{"formula": "hcp Ru", "sg": "No. 194", "xc": "DFT-r2SCAN", "density of states within about 0.4 eV of the Fermi level [states/eV per atom]": 0.781}
{"formula": "Heusler NbRu2Al", "case": "neutral Al-on-Ru antisite, 32 atoms per supercell", "xc": "DFT-PBE", "remark": "doubtful", "density of states within about 0.4 eV of the Fermi level [states/eV per atom]": 0.191}
{"formula": "InAlGa2O6", "sg": "No. 146", "xc": "DFT-PBEsol", "volume [Å³ per atom]": 10.1}
{"formula": "ScAgGe", "sg": "No. 157", "case": "neutral native Ag interstitial, 27-atom supercell, referenced to the pure elements", "xc": "DFT (LDA)", "remark": "doubtful: it includes the strain energy of another functional's geometry", "formation energy [eV]": 2.59}
{"formula": "NaPb2ReO6", "sg": "No. 225", "xc": "WC", "calculated band gap [eV]": 1.47}
{"formula": "Ge3C", "case": "film, in (11-20) orientation,, thickness: approx. 7 Å", "xc": "PW91", "electron affinity [eV]": 3.99}
{"formula": "TaSi2C3", "sg": "No. 156", "xc": "DFT (LDA)", "remark": "doubtful: it includes the strain energy of another functional's geometry", "formation energy [eV per atom]": -0.01}
{"formula": "Mg3Cd (111)", "sg": "No. 221", "case": "film thickness 12.5 Å", "xc": "SevenNet-0 (machine-learned potential)", "surface energy [J/m²]": 0.47}
{"formula": "wurtzite CdSe (10-10)", "sg": "No. 186", "case": "film thickness 3.8 Å", "experiment": "bulk CdSe (P63mc): band gap = 1.7 eV (bulk)", "xc": "DFT-PBEsol", "calculated band gap [eV]": 1.69}
{"formula": "MgZn5O6", "sg": "No. 156", "case": "F on the O site (site 2 of 6), site fraction 1/18", "xc": "DFT-PBEsol", "substitution energy [eV]": 0.26}
{"formula": "hcp Zn (0001)", "sg": "No. 194", "case": "film thickness 16.2 Å", "experiment": "surface energy = 0.575 J/m² (hcp, single crystal, (0001) face, cleavage)", "xc": "DFT-PBEsol", "surface energy [J/m²]": 0.51}
{"formula": "CsCl-type RuGa", "case": "neutral Ru monovacancy, 32-atom simulation cell, Ru-rich chemical potentials", "xc": "DFT-r2SCAN", "formation energy [eV]": 0.62}
{"formula": "PbCdSSe (10-10)", "sg": "No. 186", "case": "film thickness 10.7 Å", "xc": "DFT-PBE", "surface energy [J/m²]": 0.13}
{"formula": "SnPt2S6", "sg": "No. 162", "case": "2D slab, 1 ML", "xc": "r2SCAN+rVV10", "calculated smallest direct gap [eV]": 2.273}
{"formula": "SnGeS2Se2", "sg": "No. 6", "case": "2D slab, 4 layers thick", "xc": "r2SCAN+rVV10", "remark": "doubtful: so small a gap may close between the k-points", "calculated band gap [eV]": 0.08}
{"formula": "AgSe (010)", "sg": "No. 15", "case": "film thickness 6.2 Å", "xc": "DFT (LDA)", "density of states at the Fermi level [states/eV per atom]": 0.897}